{"compound": "Sc5InN6", "space_group": "P-3m1, #164", "method": "r²SCAN+rVV10", "calculated width of the largest electronic gap close to EF [eV]": 0.694, "calculated HOMO-LUMO energy gap ΔEHL [eV]": 0.694}
{"compound": "yttrium monoaluminate", "space_group": "Imma, #74", "system": "neutral v_Y center, 40-atom cell", "method": "HSE06+D3(BJ)-ATM", "calculated width of the largest electronic gap close to EF [eV]": 4.482, "calculated HOMO-LUMO energy gap ΔEHL [eV]": 0.485, "total spin moment ms of the cell [μ_B]": 3, "largest local magnetic moment (spin contribution) [μ_B]": 0.704}
{"compound": "silver tetrafluoroaurate", "space_group": "I4/mcm, #140", "method": "vdW-DF-cx", "remark": "doubtful", "calculated width of the largest electronic gap close to EF [eV]": 0.996}
{"compound": "cubic rubidium hexabromostannate(IV)", "system": "Te_Br center, 16.7% Te", "method": "revPBE", "calculated width of the largest electronic gap close to EF [eV]": 2.140, "calculated HOMO-LUMO energy gap ΔEHL [eV]": 0.000}